At the r2SCAN with spin–orbit coupling level, holes in C$_{4}$H$_{18}$Cl$_{6}$Hg$_{3}$N$_{2}$O$_{2}$S$_{2}$ (#2) (remark: The holes are so heavy that they may hop rather than move in bands, which the calculation assumes) shows an absolute Seebeck coefficient S(T = 900 K) at doping level N = 1e+18 cm⁻³ of 787 μV K⁻¹, an absolute Seebeck coefficient S(T = 900 K) at doping level N = 1e+19 cm⁻³ of 588 μV K⁻¹, an absolute Seebeck coefficient S(T = 900 K) at doping level N = 1e+20 cm⁻³ of 390 μV K⁻¹ and an absolute Seebeck coefficient S(T = 900 K) at doping level N = 1e+21 cm⁻³ of 192 μV K⁻¹.